Q: What does PBEsol give for TiO$_2$ (titanium dioxide) (Pca2$_1$) (on the lattice of HfO2)?
A: The orientationally averaged effective hole mass (harmonic average) is 1.411 m0.
Experimentally, unstrained TiO2 (anatase, I41/amd) has a hole mass of 0.8 m_e.

Task: estimate the r2SCAN+D4 result for cubic spinel cadmium indate.
Answer: minimum optical phonon frequency ω$_{min}$ at the Γ point (imaginary modes negative) 85.28 cm-1

Q: What does PET-MAD-S 1.6 (machine-learned potential) give for ordered Hf$_{0.5}$Zr$_{0.5}$N (P$\bar{6}$m2) (+2.4% uniaxial strain along [0001])?
A: The energy difference ΔE with respect to the unstrained lattice is 10.21 meV per atom and the uniaxial stress (tension positive) is 11.39 GPa.

Q: What does PET-OMat-S (machine-learned potential) give for Ca2SeTe (P-6m2)?
A: The mean atomic volume is 30 Å^3/atom.

Task: estimate the PET-MAD-S 1.6 (machine-learned potential) result for BAlSb2 (R3m) (remark: without LO-TO splitting).
Answer: highest optical phonon frequency at Γ 550 cm-1

Q: What does HSE06@PBE give for Mg2HfGeO6 (R3) (+0.75% biaxial strain in the (0001) plane)?
A: The calculated direct gap E$_g$,dir is 5.317 eV.

Q: What does PBEsol give for lambda-Fe$_2$W (+1.2% shear strain between [0001] and [1-100]) (remark: doubtful)?
A: The net magnetic moment μ is 0.4 μ_B/atom.

Q: What does rev-vdW-DF2 give for GeC (germanium carbide) (Pmma)?
A: The mean atomic volume is 13 Å^3/atom.